Calculated properties

formula; symmetry; case; functional; remark; spin density integrated over the atom's Voronoi cell [electrons]
HfO2; Pca21; La on Hf's site next to Mg on Hf's site, charge 0, spin 1/2, about C1 symmetry, nucleus: Hf with 7 O at 2.02 to 2.25 Å, 4.59 Å from the atom with the most spin; DD-PBE0 on HSE06 geometries; the electron may be partly the host's own; 0.002
4H-silicon carbide; -; F-Al pair (F_{C}–Al_{Si}), 4H polytype, charge +1, spin 1/2, on the hexagonal site of Si and the quasi-cubic site of C, about Cs symmetry, nucleus: Si with 4 C at 1.84 to 1.90 Å, 3.15 Å from the atom with the most spin; DD-PBE0 on HSE06 geometries; this charge is never the stable one; 0.019
monoclinic zirconia; P2₁/c, no. 14; F-Ca pair (F_{O}–Ca_{Zr}), charge 0, spin 1/2, on the O site with 3 Zr at a mean 2.09 Å, about C1 symmetry, nucleus: Zr with 7 O at 2.05 to 2.30 Å, 4.03 Å from the atom with the most spin; DD-PBE0 on HSE06 geometries; this charge is never the stable one; 0.007
silicon (Si); -; vanadium at an interstitial site complexed with an Au substitutional, charge -1, spin 3/2, about C3v symmetry, nucleus: Si with 4 Si at 2.36 to 2.43 Å and 1 V at 2.72 Å, 2.72 Å from the atom with the most spin, mean of 3 alike; r2SCAN on HSE06 geometries; sensitive to the k-mesh; 0.085